tetragonal YSc4N5(100) in I4/m, 14.4 Å thin film by rev-vdW-DF2 => ionization energy 3.77 eV
tetragonal La2Rh4ZnGe3 in P-4m2, neutral La vacancy, supercell of 30 atoms by DFT (r2SCAN) => mean outward NN displacement Δr around the defect -0.035 Å, maximum displacement of a host atom from its unrelaxed position 0.180 Å
Bi2O2BrI, neutral I-on-Br antisite defect in a sheet, supercell of 24 atoms by HSEsol (remark: doubtful) => ionization energy 7.01 eV
Hf2RuZn in P4/mmm, neutral Hf vacancy, 32-atom cell, from the pure elements by DFT (r2SCAN) => defect formation energy 2.67 eV
TaWSe4 in Pmma, sheet, 1 layer by rVV10 => heat of formation -0.48 eV/atom
trigonal AuCuSn2(10-10) in P-3m1, 3.7 Å thin film by DFT (r2SCAN) => ⟨dNN⟩ 2.635 Å, slab thickness between the outermost nuclei 2.223 Å, minimum interatomic distance 2.558 Å
orthorhombic Ba2Se3 in Cmc21, neutral Ba vacancy, supercell of 30 atoms by hybrid DFT (HSE06) => theoretical widest band gap in the vicinity of the Fermi level 1.970 eV, theoretical HOMO-LUMO gap 1.970 eV
Rh4Ni5, (100) film, about 8 Å thick ({110} on the underlying cubic axes), with Fe for the outermost Ni by DFT (PBEsol) => ⟨dNN⟩ 2.462 Å, thickness t measured between outermost atomic centres 6.355 Å, shortest interatomic distance between a substituted site and the remainder of the film 2.360 Å